DFT results

## near-interface Si dangling-bond defect backed by one N and two C at nitrided SiO$_{2}$ on 4H-SiC(11-20), 0.6 Å into the 4H-SiC from interface 2, total charge -1, reaction: Si-H + H in a bond of the channel → bare Si + H2
DFT-r2SCAN results
remark: one path at one site in one model; the bonds that change differ from those named; the same calculation in HSE06 missed its lab check
energy of the initial state relative to the neutral dangling bond alone, H2 in the gas and an electron at the conduction edge of 4H-SiC: -0.67 eV
energy of the transition state relative to the neutral dangling bond alone, H2 in the gas and an electron at the conduction edge of 4H-SiC: 0.86 eV
energy of the final state relative to the neutral dangling bond alone, H2 in the gas and an electron at the conduction edge of 4H-SiC: 0.34 eV